First-principles data

crystal & symmetry & system & functional & remark & result & lab value \\
\hline
Pd5Ag3 & Cmmm, No. 65 & uniaxial strain ∥ [010]: -0.8% & DFT (r2SCAN) & without LO-TO splitting & ω_max(Γ) 201 cm^-1 & - \\
Sr2CaInO & P4/mmm, No. 123 & - & DFT (PBEsol) & - & formation energy per atom -1.39 eV per atom & - \\
LiYSSe & R3m, No. 160 & - & DFT (r2SCAN) & - & harmonic mean of the directional hole effective masses 0.865 m_e & - \\
zinc-blende beryllia & - & - & hybrid DFT (HSE06) & - & calculated band-gap energy 8.67 eV & BeO (P63mc): band gap 10.6 eV \\